Ba6PtTi5O18 (P3m1); DFT (r2SCAN); shear modulus of elasticity: 73.3 GPa; Young modulus: 185 GPa; Poisson ratio: 0.26; density: 6.41 g/cm3; incompressibility K: 131 GPa; universal anisotropy factor AU: 0.17
Sc5SbS4 (Immm); DFT (r2SCAN); shear modulus of elasticity: 54.1 GPa; Young modulus: 136 GPa; Poisson ratio: 0.26; density: 4.10 g/cm3; incompressibility K: 94.6 GPa; universal anisotropy factor AU: 1.2
Ce2Mg17Ru4 (I-42m); DFT (r2SCAN); shear modulus of elasticity: 34.7 GPa; Young modulus: 86.4 GPa; Poisson ratio: 0.24; density: 3.76 g/cm3; incompressibility K: 56.1 GPa; universal anisotropy factor AU: 0.06
BaAuIn6 (P4/mmm); DFT (r2SCAN); shear modulus of elasticity: 20.5 GPa; Young modulus: 53.9 GPa; Poisson ratio: 0.32; density: 7.72 g/cm3; incompressibility K: 48.7 GPa; universal anisotropy factor AU: 0.18
CoNi (P4/nmm); DFT (r2SCAN); shear modulus of elasticity: 109 GPa; Young modulus: 282 GPa; Poisson ratio: 0.29; density: 9.20 g/cm3; incompressibility K: 221 GPa; universal anisotropy factor AU: 0.96; vs lab value: CoNi (fcc, Fm-3m): shear modulus = 69.6 GPa, Young's modulus = 183.4 GPa (tensile test)
Ca4Ag2Ga (R-3m); DFT (r2SCAN); shear modulus of elasticity: 18.8 GPa; Young modulus: 47.3 GPa; Poisson ratio: 0.26; density: 3.77 g/cm3; incompressibility K: 32.3 GPa; universal anisotropy factor AU: 0.07
Hf3Al3C5 (P63/mmc); DFT (r2SCAN); shear modulus of elasticity: 174 GPa; Young modulus: 411 GPa; Poisson ratio: 0.18; density: 8.60 g/cm3; incompressibility K: 212 GPa; universal anisotropy factor AU: 0.03
RhVTe4 (Cm); r2SCAN+rVV10; shear modulus of elasticity: 19.2 GPa; Young modulus: 49.8 GPa; Poisson ratio: 0.30; density: 7.31 g/cm3; incompressibility K: 36.6 GPa; universal anisotropy factor AU: 2.4